(010) InGaS2Se surface (space group Cm), film thickness 7.6 Å by r2SCAN+SOC => E_vac − E_CBM 4.1 eV
AgIn2Te3I (space group Cm), (010) surface, 8.9 Å film by hybrid DFT (HSE06) => E_vac − E_CBM 4.0 eV